DFT results

BeV2O6 (C2/c, No. 15); PET-MAD corrected by r2SCAN, by heating in classical dynamics; Ts (first symmetry-changing transition of the MD-averaged structure, DFT-corrected ML potential): 375 K